DFT results

r²SCAN+rVV10 predicts that a pseudomorphically strained Mg thin film on an adsorbate-free TiN(100) substrate (3-layer film) has an electron work function of 3.69 eV, a min. distance, first deposited layer to substrate nitrogen atoms of 2.17 Å and a layer-resolved Hirshfeld spin moment per atom of the top layer, absolute value of 0.00 Bohr magnetons.
RPBE on rescaled r²SCAN geometries gives a free-standing 0.41 nm thick (11-20) film of Ru (P63/mmc) (3 atomic layers) (remark: this method missed its lab check on elements' work functions) a Φ of 4.26 eV.
RPBE on rescaled r²SCAN geometries gives a free-standing 0.79 nm diameter [100] nanowire of titanium trialuminide (I4/mmm) (D022 structure, 12 atoms per repeat, as Al9Ti3) (remark: this method missed its lab check on elements' work functions) a Φ of 3.74 eV.
r²SCAN+rVV10 predicts that single Rh atom on suspended graphene with a hexavacancy (one C6 ring missing) whose 6 rim atoms are each saturated with one F (adatom at its adsorption site, supercell with 72 sheet atoms) has a work function Φ from the vacuum level on the atom's side of 3.95 eV.
r²SCAN+rVV10 gives K adatom on suspended graphene with a 5-7 tilt grain boundary (misorientation angle 21.8°) (adatom at its adsorption site, supercell with 96 sheet atoms) a work function Φ from the vacuum level on the atom's side of 3.23 eV.
r²SCAN+rVV10 predicts that pseudomorphic tungsten on aluminum (111) (2-layer film) has an electron work function of 5.14 eV, a min. distance, first deposited layer to substrate aluminum atoms of 2.77 Å, a layer-resolved Hirshfeld spin moment per atom of the top layer, absolute value of 0.00 Bohr magnetons and a surface d-band center vs. E_F, top layer of 0.20 eV.
r²SCAN gives a free-standing 0.67 nm thick (110) film of molybdenum (Im-3m) (3 layers of atoms, upper face decorated with ordered nitrogen adatoms at an areal density of 7.1 nm⁻²) (remark: this method missed its lab check on elements' work functions) a (Φ_top + Φ_bottom)/2 of 5.09 eV.
rev-vdW-DF2 gives an adlayer of CH3C on Si-terminated Mo5Si3(110) (1.01 nm² cell) a work function at an adsorbate density of 9.9 nm⁻² of 3.65 eV and an average Bader charge per adsorbate at a coverage of 9.9 nm⁻² of -1.35 e.
r²SCAN+rVV10 predicts that a full inhibitor layer of butylamine (bound by BuNH2 → C4H10N* + ½ H2) on pristine Cu(111) (in-plane cell area 1.48 nm², areal density of 6.1 molecules/nm²) (remark: the full layer is unfavourable at 200 °C and 100 Pa) has an electron work function of 3.00 eV.
PBEsol on rescaled r²SCAN geometries predicts that a free-standing 0.57 nm diameter [111] nanowire of rhodium aluminide (Pm-3m) (wire stoichiometry Al5Rh5, 10 atoms in the 1D unit cell) (remark: this method missed its lab check on elements' work functions; counted from a Fermi level inside its gap) has a Φ of 4.52 eV.
r²SCAN+rVV10 predicts that pseudomorphic Mo on V(110) (2 monolayers) (remark: the slab's magnetism may be an artefact) has an electron work function of 4.95 eV, a min. distance, first deposited layer to substrate vanadium atoms of 2.67 Å, a first-layer Bader charge per atom of -0.20 e, a layer-resolved Hirshfeld spin moment per atom of the top layer, absolute value of 0.00 Bohr magnetons and a surface d-band center vs. E_F, top layer of -0.24 eV.
r²SCAN predicts that a free-standing 3 nm thick (110) film of Ir (Fm-3m) (22 atomic layers) (remark: this method missed its lab check on elements' work functions) has a Φ of 4.92 eV.